Calculated properties

1. ordered Ga₀.₇₅Al₀.₂₅N [Pm]: r2SCAN shear modulus of elasticity 118 GPa, elastic modulus (E) 296 GPa
2. NbMoO₄ [Cmmm]: r2SCAN total magnetic moment per atom 0.00 μ_B/atom
3. TaNi₉Sb₂ [P4/mmm]: r2SCAN incompressibility 198 GPa
4. ErNbN₂ [P6₃/mmc]: r²SCAN+rVV10 (remark: 4f levels left out) theoretical energy gap 0.20 eV
5. R-phase BiFeO₃: HSE06 total magnetic moment per atom 0.00 μ_B/atom; vs experiment: BiFeO3 (perovskite): saturation moment per atom 0.01 μB (in a saturating field, 5 K, weak ferromagnetism of canted antiferromagnet, epitaxial film, SQUID magnetometry)
6. OsAl2 [I4/mmm]: r2SCAN strain at ultimate tensile strength (UTS) 20 %, c-axis ideal tensile strength σ_ideal 21.7 GPa
7. Ra8Sb4O17 [Cm]: HSE06 theoretical energy gap 3.06 eV
8. Ba₂Cu₂O₃ [C2/m], (110) surface plane: r2SCAN E_surf 0.54 J m⁻²
9. MgAl₂GeN₄ [Pmn2₁]: r2SCAN shear modulus of elasticity 111 GPa, elastic modulus (E) 278 GPa
10. sulvanite Cu3NbS4 [P-43m]: r2SCAN shear modulus of elasticity 28 GPa, elastic modulus (E) 68 GPa
11. wadeite-type K₂Si₄O₉: r2SCAN shear modulus of elasticity 65 GPa, elastic modulus (E) 160 GPa; vs experiment: K2Si4O9 (amorphous): shear modulus 19.35 GPa, Young's modulus 48 GPa
12. manganochromite (MnCr₂O₄), (100) surface plane: r²SCAN+U ionisation energy 4.88 eV
13. BeCdSn2As4 [I-4]: r2SCAN total magnetic moment per atom 0.00 μ_B/atom
14. 1201-type TlSr₂CuO₅: r2SCAN formation energy from the elements -1.80 eV atom⁻¹
15. Ba3In2O5F2 [I4/mmm]: r2SCAN density 6.29 g/cm3, signed distance to the hull of all other phases (positive above) 10 meV atom⁻¹, energy of cohesion 5.03 eV atom⁻¹
16. wolframite InNbO₄: HSE06 theoretical energy gap 4.86 eV
17. CaLaC [R3m]: the RPA on formation and cohesion (on r²SCAN's orbitals) compound formation energy from RPA total energies -0.01 eV atom⁻¹
18. Na₂MgGeTe₄ [I4̄2m]: AFQMC on the volume (with the RPA's size correction) auxiliary-field QMC bulk modulus B 22.8 GPa, AFQMC equilibrium volume 29.34 Å^3/atom, ΔV/V (AFQMC − DFT) -2.5 %
19. C6O3N6 [P63/m]: GW (G₀W₀@r²SCAN) theoretical energy gap 7.05 eV
20. CoNiSi [Pnma], bands: pbesol: PBEsol+Gutzwiller DFT+Gutzwiller mass renormalization 1.22, T-linear electronic heat capacity coefficient per formula unit within the Gutzwiller approximation (GA) 6.1 mJ/(mol K²), single-axis root-mean-square local moment of the most magnetic atom in the Gutzwiller approximation 1.47 μB
21. CoGaGe [Pnma]: r2SCAN shear modulus of elasticity 59 GPa, elastic modulus (E) 154 GPa
22. V₂CAs [P6₃/mmc]: r2SCAN shear modulus of elasticity 130 GPa, elastic modulus (E) 324 GPa
23. δ-TaN [Fm-3m]: r2SCAN total magnetic moment per atom 0.00 μ_B/atom
24. YV₆Sn₆ [P6/mmm]: PBEsol formation energy from the elements -0.28 eV atom⁻¹